AM05 predicts that a (10-10) film of Fe2Ni (about 10 Å thick ({211} on the underlying cubic axes), with Ru for the outermost Fe) has a magnetic moment of 1.42 μB per atom.

PET-OMAD-S (machine-learned potential) predicts that a substitutional indium impurity at the cadmium site in zinc-blende cadmium telluride in F-43m (1 in every 16 substituted) has a substitution energy of 0.37 eV.

DFT (PBEsol) predicts that a substitutional boron impurity at the silicon site in silica in P6$_{3}$22 (1 in every 12 substituted) (remark: doubtful: the cell's symmetry or starting geometry may have kept it from a lower structure) has a largest spin moment on one atom of 0.193 μB.

DFT (PBEsol) gives ordered KAgSe$_{0.5}$Te$_{0.5}$ in P4mm a lattice constant a of 4.581 Å and a lattice constant c of 7.768 Å.